DFT results

[r2SCAN+rVV10] TlSr₂LaS₄ (P2/m): computed direct gap Eg^dir = 1.51 eV, computed energy gap including spin-orbit interaction = 0.85 eV
[HSE06] BaY₂Si₂O₇F₂ (P1̄): computed direct gap Eg^dir = 6.93 eV, computed energy gap including spin-orbit interaction = 6.93 eV
[HSE06] Ca₄Te₃Br₂ (C2/m): computed direct gap Eg^dir = 3.33 eV, computed energy gap including spin-orbit interaction = 2.73 eV, computed minimum direct band gap with spin-orbit coupling = 3.15 eV
[HSE06] IrBrF₂ (C2/m): computed direct gap Eg^dir = 2.78 eV, computed energy gap including spin-orbit interaction = 2.70 eV, computed minimum direct band gap with spin-orbit coupling = 2.76 eV
[r2SCAN+U+rVV10] Na2CuHgCl6 (P1): computed direct gap Eg^dir = 1.50 eV, computed energy gap including spin-orbit interaction = 1.45 eV
[HSE06] KTP-type KGa(PO₄)F: computed direct gap Eg^dir = 6.46 eV, computed energy gap including spin-orbit interaction = 6.46 eV
[r2SCAN] RaSi₆ON₈ (Imm2): computed direct gap Eg^dir = 5.12 eV, computed energy gap including spin-orbit interaction = 4.91 eV
[HSE06] ZnBe3Se4 (P-43m): computed direct gap Eg^dir = 3.56 eV, computed energy gap including spin-orbit interaction = 3.41 eV, computed minimum direct band gap with spin-orbit coupling = 3.41 eV
[HSE06] LiCuZrSe₃ (P2₁/m): computed direct gap Eg^dir = 0.88 eV, computed energy gap including spin-orbit interaction = 0.81 eV
[GW (G0W0 from r2SCAN)] V₂Si₂O₇ (P1̄): computed direct gap Eg^dir = 2.60 eV, computed energy gap including spin-orbit interaction = 2.59 eV, Z_VBM = 0.70, quasiparticle weight at the conduction band minimum = 0.68
[HSE06] Co(NO₃)₂·2H₂O (P2₁/c): computed direct gap Eg^dir = 4.40 eV
[r2SCAN+rVV10] KHg₂SnBr₈ (P1̄): computed direct gap Eg^dir = 0.39 eV, computed energy gap including spin-orbit interaction = 0.33 eV